Task: estimate the GGA-PBEsol result for Ca2Mg3In2 (P-1).
Answer: density of electronic states g(E) within roughly 0.4 eV on either side of the Fermi level 0.554 states/eV per atom

Q: What does PET-OMat-S (machine-learned potential) give for the (0001) surface of NiAl6 (R-3) (11.2 Å film)?
A: The γ_surf is 0.8 J/m^2.

Q: What does HSE give for a neutral Zr vacancy in Zr2ZnN (P63/mmc) (32-atom cell, from the pure elements) (remark: doubtful: it includes the strain energy of another functional's geometry)?
A: The formation enthalpy is 3.8 eV.

Q: What does HSE12s give for AuBiTe(001) surface (P2_13) (3.4-Å-thick slab) (remark: doubtful: it includes the strain energy of another functional's geometry)?
A: The γ_surf is 0.1 J/m^2.

Task: estimate the HSE result for MoIr3 (P63/mmc).
Answer: density of electronic states g(E) within roughly 0.4 eV on either side of the Fermi level 0.506 states/eV per atom

Q: What does r²SCAN give for CdC4N2H4Cl2(100) surface (C2/m) (17.3-Å-thick slab)?
A: The slab thickness d between the centres of the outermost atoms is 16.04 Å and the shortest interatomic distance d_min is 1.082 Å.

Task: estimate the r²SCAN result for Cl replacing I (site 1 of 2) in a sheet of ZrI2 (1 of 24 replaced).
Answer: ionization potential 4.3 eV

Q: What does HSE give for NaLiO2(11-20) surface (P6_3/mmc) (6.6-Å-thick slab)?
A: The E_vac − E_CBM is 0.8 eV.

Q: What does HSE06+D3 give for InGaSTe (P-3m1)?
A: The cell volume per atom is 29 Å3/atom.

Task: estimate the HSE result for Mn replacing Ir in Mg2IrAl3 (R-3m) (1 of 8 replaced).
Answer: density of electronic states g(E) within roughly 0.4 eV on either side of the Fermi level 0.294 states/eV per atom, degree of spin polarisation around E_F 1.57 %, net μ_spin per cell 3.609 Bohr magnetons and maximum spin magnetic moment on a single atom 3.829 Bohr magnetons

Q: What does GGA-PBEsol give for Hf substituting for Zr in Mg3Zr2 (R-3m) (1 in 14)?
A: The density of electronic states g(E) within roughly 0.4 eV on either side of the Fermi level is 0.787 states/eV per atom.

Q: What does r²SCAN give for Co4Pt3Pd2Ni (P4/mmm)?
A: The magnetic moment per atom is 1.1 Bohr magnetons per atom.

Task: estimate the MGGAC result for Mo2MnCr2Fe (C2/m).
Answer: density of electronic states g(E) within roughly 0.4 eV on either side of the Fermi level 1.174 states/eV per atom

Q: What does HISS give for La4Cu2O (I4/mmm)?
A: The density of electronic states g(E) within roughly 0.2 eV on either side of the Fermi level is 0.729 states/eV per atom.

Task: estimate the r²SCAN result for a neutral Pd vacancy defect in ScPdNi2 (P4/mmm) (pure-element reservoirs, 32-atom supercell) (remark: doubtful).
Answer: formation enthalpy 2.4 eV

Q: What does HSE give for Rb replacing Sr in Sr2TiTaO6 (Fm-3m) (1 of 8 replaced) (remark: doubtful: it includes the strain energy of another functional's geometry)?
A: The substitution energy is 1.4 eV.